DFT results

formula, symmetry, system, functional, remark, result
Cu, "Fm3̄m, cubic", Cu-site S at the energy barrier top for 1/6[112̄] shear on (111), RPBE on r²SCAN geometries, not checked against measurements, "E_seg at the site nearest the fault plane, negative for binding -0.154 eV"
Si-terminated IrSi(011) slab with Hf substituted at one Si site 2.7 Å below the surface, -, indexed with b < a < c, rev-vdW-DF2, "this method missed its lab check on pure metals; a whole plane shifted sideways, so it may depend on the slab's size; reference state: a whole plane shifted sideways, so it may depend on the slab's size", segregation energy ΔE_seg referenced to a like site 4.5 Å beneath the surface (negative values favour this site) -0.49 eV
Ti_Ni substitutional defect in the first atomic layer of the Ni-terminated δ-Ni₂Si(100) surface, -, indexed with b < a < c, RPBE on rescaled rev-vdW-DF2 geometries, the same calculation in rev-vdW-DF2 missed its lab check on pure metals, segregation energy ΔE_seg referenced to a like site 4.4 Å beneath the surface (negative values favour this site) 0.00 eV
AlN, "P6₃mc, hexagonal", "Ge_N at the (0001) I1 stacking fault, charge state -1", PBEsol on r²SCAN geometries, not checked against measurements, "dopant segregation energy at the site closest to the fault plane, taken from the side of the polar fault with the lower dopant energy, negative values meaning segregation is favored -0.197 eV"
InP, "F4̄3m, cubic", "Si solute atom at an P lattice site, coherent TB on (111),, rotational twin, charge state -1", PBEsol on rescaled r²SCAN geometries (VASP), not checked against measurements; uncertain by about 0.005 eV from the potential step across the fault, "dopant segregation energy at the site closest to the fault plane, taken from the side of the polar fault with the lower dopant energy, negative values meaning segregation is favored 0.023 eV; minimum segregation energy over sites near the planar fault, for the side of the polar fault on which the defect has the lower energy, negative if bound to the fault 0.006 eV"
AlAs, "F4̄3m, cubic", "tin on an aluminum site at an antiphase domain boundary lying on (110), after a lateral shift from the ideal structure, charge state +1", r2SCAN, not checked against measurements, "E_seg at the site nearest the fault plane, negative for binding -0.764 eV"
RuAl, "Pm3̄m, cubic", Ga substituting for Ru at the unstable stacking fault for [001] slip on the (110) plane, PBEsol on r²SCAN geometries, "not checked against measurements; the straight path's top, though a path that relaxes sideways is lower", "E_seg at the site nearest the fault plane, negative for binding 0.069 eV; ΔE_seg (most favorable site near the fault, negative = segregation favored) 0.002 eV"
Ge, "Fd3̄m, cubic", "As solute atom at an Ge lattice site, coherent TB on (111),, charge state +1", r²SCAN (VASP), not checked against measurements, "E_seg at the site nearest the fault plane, negative for binding -0.031 eV"
InAs, F-43m, "As vacancy at the coherent twin boundary on (111), a rotation twin, charge +1", PBEsol on r²SCAN geometries, not checked against measurements; the reference site may not be converged, "dopant segregation energy at the site closest to the fault plane, taken from the side of the polar fault with the lower dopant energy, negative values meaning segregation is favored -0.043 eV"
O in place of one Si atom in the top plane of the Co/Si-terminated CoSi(100) surface, -, O relaxes off the site, rev-vdW-DF2, this method missed its lab check on pure metals, segregation energy ΔE_seg referenced to a like site 4.4 Å beneath the surface (negative values favour this site) -1.76 eV
SiC, F-43m, "Al on Si's site at the antiphase boundary on (110), after sliding sideways from the ideal structure, charge -1", HSE06 on r²SCAN geometries, not checked against measurements; the reference site may not be converged, "E_seg at the site nearest the fault plane, negative for binding 0.591 eV; ΔE_seg (most favorable site near the fault, negative = segregation favored) -0.050 eV"
GaN, "P6₃mc, hexagonal", "B_Ga at the (0001) I1 stacking fault, charge state 0", HSE06 on r²SCAN geometries, not checked against measurements, "E_seg at the site nearest the fault plane, negative for binding -0.004 eV"
GaSb, F-43m, "interstitial Na at the antiphase boundary on (110), charge +1", PBEsol on rescaled r²SCAN geometries (VASP), not checked against measurements, "E_seg at the most favorable fault site, negative for attraction to the fault 0.051 eV; ΔE_seg (most favorable site near the fault, negative = segregation favored) -0.048 eV"
Ag, Fm-3m, Rh on Ag's site at the intrinsic stacking fault on (111), RPBE on r²SCAN geometries, not checked against measurements, "E_seg at the site nearest the fault plane, negative for binding 0.030 eV; ΔE_seg (most favorable site near the fault, negative = segregation favored) 0.000 eV"
substitutional Ga impurity at a lattice site 1.4 Å beneath the (100) surface of Mo, -, -, RPBE on rescaled rev-vdW-DF2 geometries, "the same calculation in rev-vdW-DF2 missed its lab check on pure metals; reference state: run without spin, though it may be magnetic", segregation energy ΔE_seg referenced to a like site 4.6 Å beneath the surface (negative values favour this site) 0.07 eV
Si, "Fd3̄m, cubic", "Bi_Si at the ESF on the (111) plane, charge state +1", r²SCAN (VASP), not checked against measurements, "E_seg at the site nearest the fault plane, negative for binding 0.005 eV; ΔE_seg (most favorable site near the fault, negative = segregation favored) -0.076 eV"